DFT results

1. gas-phase dissociation TiCl4(OMe2) → TiCl4 + Me2O: r²SCAN-D4//ωB97X-D3(BJ) (remark: not checked against measurements) bond dissociation energy at 0 K 0.38 eV
2. the gas-phase dissociation Me2C=CH2 → CH3CCH2 + CH3, parent molecule: isobutene: CCSD(T)//ωB97X-D3(BJ) (remark: not checked against measurements) bond dissociation energy at 0 K 4.20 eV
3. gas-phase dissociation Ir(iPr-amd)(CO) → Ir(CO) + iPr-amd, iPr-amd: N,N'-diisopropylacetamidinato: PBE0-D3(BJ)//ωB97X-D3(BJ) (remark: not checked against measurements) bond dissociation energy at 0 K 3.65 eV
4. reaction MnBr(g) → Mn(g) + Br(g): PBE0-D3(BJ)//ωB97X-D3(BJ) (remark: not checked against measurements; includes a large, rough spin-orbit shift) bond dissociation energy at 0 K 3.19 eV
5. the gas-phase dissociation WFCl5 → WCl5 + F: B2GP-PLYP-D3(BJ)//ωB97X-D3(BJ) (remark: not checked against measurements) bond dissociation energy at 0 K 3.87 eV
6. the gas-phase dissociation CF3CHF → C2HF3 + F, parent molecule: 1,2,2,2-tetrafluoroethyl radical: CCSD(T)//ωB97X-D3(BJ) (remark: not checked against measurements) bond dissociation energy at 0 K 2.85 eV
7. dissociation of gaseous C2F6 into two CF3 fragments, parent molecule: hexafluoroethane: ωB97M-V//ωB97X-D3(BJ) (remark: not checked against measurements) bond dissociation energy at 0 K 4.22 eV
8. gas-phase dissociation Ir(C5Me5)(cod) → Ir(C5Me5) + cod, cod: 1,5-cyclooctadiene: PBE0-D3(BJ)//ωB97X-D3(BJ) (remark: not checked against measurements; a ground state's spin is unsure) bond dissociation energy at 0 K 5.28 eV
9. gas-phase dissociation AlMe(hfac) → Al(hfac) + CH3, hfac: hexafluoroacetylacetonato: PBE0-D3(BJ)//ωB97X-D3(BJ) (remark: not checked against measurements) bond dissociation energy at 0 K 3.07 eV
10. loss of SH from Ti(SH)3 to give Ti(SH)2 in the gas phase: B2GP-PLYP-D3(BJ)//ωB97X-D3(BJ) (remark: not checked against measurements) bond dissociation energy at 0 K 3.44 eV
11. the gas-phase dissociation SiHMe(OEt)2 → SiHMe(OEt) + OEt: CCSD(T)//ωB97X-D3(BJ) (remark: not checked against measurements; a structure keeps a stray imaginary mode) bond dissociation energy at 0 K 5.18 eV
12. the gas-phase dissociation iBu → Me2C=CH2 + H, parent molecule: isobutyl radical: B2GP-PLYP-D3(BJ)//ωB97X-D3(BJ) (remark: not checked against measurements) bond dissociation energy at 0 K 1.23 eV
13. gas-phase dissociation ZrCl3(dmp) → ZrCl3 + dmp, dmp: 3-dimethylaminopropyl: PBE0-D3(BJ)//ωB97X-D3(BJ) (remark: not checked against measurements) bond dissociation energy at 0 K 3.64 eV
14. the gas-phase dissociation BH2(OiPr) → BH2 + OiPr: PBE0-D3(BJ)//ωB97X-D3(BJ) (remark: not checked against measurements) bond dissociation energy at 0 K 5.88 eV
15. dissociation of CdF2 into CdF and F in the gas phase: ωB97M-V//ωB97X-D3(BJ) (remark: not checked against measurements) bond dissociation energy at 0 K 4.49 eV
16. loss of CF3 from CF3CF2CHF2 to give CHF2CF2 in the gas phase, parent molecule: 1,1,1,2,2,3,3-heptafluoropropane: ωB97M-V//ωB97X-D3(BJ) (remark: not checked against measurements) bond dissociation energy at 0 K 4.05 eV
17. gas-phase dissociation Ir(MeCp) → Ir + MeCp: PBE0-D3(BJ)//ωB97X-D3(BJ) (remark: not checked against measurements; includes a large, rough spin-orbit shift) bond dissociation energy at 0 K 2.84 eV
18. the gas-phase dissociation GaCl(PH3) → Ga(PH3) + Cl: B2GP-PLYP-D3(BJ)//ωB97X-D3(BJ) (remark: not checked against measurements) bond dissociation energy at 0 K 4.66 eV
19. dissociation of SiBrI into SiI and Br in the gas phase: PBE0-D3(BJ)//ωB97X-D3(BJ) (remark: not checked against measurements) bond dissociation energy at 0 K 3.61 eV
20. loss of CO from Ni(CO)3(PH3) to give Ni(CO)2(PH3) in the gas phase: r²SCAN-D4//ωB97X-D3(BJ) (remark: not checked against measurements) bond dissociation energy at 0 K 1.51 eV
21. the gas-phase dissociation tmeda → (CH3)2NCH2CH2 + NMe2, parent molecule: tetramethylethylenediamine: CCSD(T)//ωB97X-D3(BJ) (remark: not checked against measurements) bond dissociation energy at 0 K 3.31 eV
22. dissociation of CrOCl3 into CrCl3 and O in the gas phase: ωB97M-V//ωB97X-D3(BJ) (remark: not checked against measurements; unsure, as CCSD(T) disagrees) bond dissociation energy at 0 K 3.54 eV
23. gas-phase dissociation TeH(NHMe) → TeH + NHMe: ωB97M-V//ωB97X-D3(BJ) (remark: not checked against measurements) bond dissociation energy at 0 K 1.84 eV
24. reaction LiCl(g) → Li(g) + Cl(g): CCSD(T)//ωB97X-D3(BJ) (remark: not checked against measurements) bond dissociation energy at 0 K 4.78 eV
25. the gas-phase dissociation triaz → CH3CHNNNCH(CH3)2 + CH3, parent molecule: the neutral radical of the 1,3-diisopropyltriazenido ligand: r²SCAN-D4//ωB97X-D3(BJ) (remark: not checked against measurements) bond dissociation energy at 0 K 1.34 eV
26. gas-phase dissociation CF3CH=CHF → CF3 + CHF=CH, parent molecule: (E)-1,3,3,3-tetrafluoropropene: CCSD(T)//ωB97X-D3(BJ) (remark: not checked against measurements) bond dissociation energy at 0 K 4.79 eV
27. gas-phase dissociation Ga(CH2tBu)Cl2 → Ga(CH2tBu)Cl + Cl: PBE0-D3(BJ)//ωB97X-D3(BJ) (remark: not checked against measurements) bond dissociation energy at 0 K 4.30 eV
28. the gas-phase dissociation ZrCl2(NH2)2 → ZrCl(NH2)2 + Cl: r²SCAN-D4//ωB97X-D3(BJ) (remark: not checked against measurements) bond dissociation energy at 0 K 5.09 eV
29. dissociation of SiBr2 into SiBr and Br in the gas phase: CCSD(T)//ωB97X-D3(BJ) (remark: not checked against measurements) bond dissociation energy at 0 K 3.62 eV
30. dissociation of CH2F into CH2 and F in the gas phase: B2GP-PLYP-D3(BJ)//ωB97X-D3(BJ) (remark: not checked against measurements) bond dissociation energy at 0 K 5.09 eV
31. the gas-phase dissociation MgI2 → MgI + I: PBE0-D3(BJ)//ωB97X-D3(BJ) (remark: not checked against measurements) bond dissociation energy at 0 K 3.31 eV
32. gas-phase dissociation MnMe(CO)4 → MnMe(CO)3 + CO: PBE0-D3(BJ)//ωB97X-D3(BJ) (remark: not checked against measurements; a ground state's spin is unsure) bond dissociation energy at 0 K 1.48 eV